formula	space group	system	theory	volume per atom [A^3/atom]
P2Sc3Se	Immm	-	GGA-PBEsol	18.6
BeCd3S4	P-43m	(001) plane strained biaxially by +1%	r²SCAN	22.3